{"compound": "pyrite platinum diphosphide", "method": "PET-OMAD-S (machine-learned potential)", "shear modulus (VRH average) [GPa]": 98.80, "Young's modulus E in the Hill approximation [GPa]": 248.6, "C11 [GPa]": 359.8, "C12 [GPa]": 77.03, "C44 [GPa]": 77.47, "Poisson's ratio (Voigt–Reuss–Hill average)": 0.258}
{"compound": "Ti5Pb", "space_group": "Cmmm, No. 65", "method": "PET-OMAD-S (machine-learned potential)", "ΔE_f [eV per atom]": -0.08}
{"compound": "CaMgSe2", "space_group": "R3m, No. 160", "method": "r2SCAN meta-GGA", "lowest Γ-point phonon frequency excluding acoustic modes (imaginary reported as negative) [1/cm]": 102.4, "average lattice thermal conductivity at room temperature [W m⁻¹ K⁻¹]": 4.072, "lattice thermal conductivity κ_⊥ (normal to c) at room temperature [W m⁻¹ K⁻¹]": 3.952, "c-axis lattice thermal conductivity at room temperature [W m⁻¹ K⁻¹]": 4.311, "directionally averaged lattice thermal conductivity at room temperature without isotope scattering [W m⁻¹ K⁻¹]": 4.195}
{"compound": "ordered NiGa0.5Al0.5", "space_group": "Fm-3m, No. 225", "method": "r2SCAN meta-GGA", "length of lattice vector a [Å]": 5.738, "crystallographic density D_x [g/cm3]": 7.527, "average nearest-neighbor distance [Å]": 2.485, "closest interatomic contact involving nickel [Å]": 2.485}
{"compound": "Mg2Zn2STe3", "space_group": "Pmm2", "system": "+3% uniaxial strain along [100], other dimensions held", "method": "HSE06 hybrid DFT", "calculated E_g^dir [eV]": 2.145}
{"compound": "Ba2TeI2", "space_group": "R-3m, No. 166", "method": "r2SCAN+rVV10", "average electron effective mass [mₑ]": 0.66}
{"compound": "ordered In0.25Al0.5Ga0.25Sb", "space_group": "I-4, No. 82", "method": "HSE06 hybrid DFT", "remark": "doubtful: it includes the strain energy of another functional's geometry", "mixing energy relative to InAl3Sb4 and InGa3Sb4 in the I-42m structure [meV per atom]": 1.805}
{"compound": "TaTi2SiC4", "space_group": "P3m1, No. 156", "method": "r2SCAN meta-GGA", "average DOS within approximately ±0.2 eV of the Fermi level [states/eV per atom]": 0.268}